Formula  Case  Functional  Result
gaseous SO2⁻  doublet, anion of: sulfur dioxide  ωB97X-D3(BJ)  distance from central S to ligand O 1.504 Å; O–S–O angle 114 degrees
gaseous SOF2  name: thionyl fluoride  ωB97X-D3(BJ)  d(S–O) 1.419 Å; distance from central S to ligand F 1.590 Å; F–S–F angle 93 degrees; angle subtended at S by F and O 106 degrees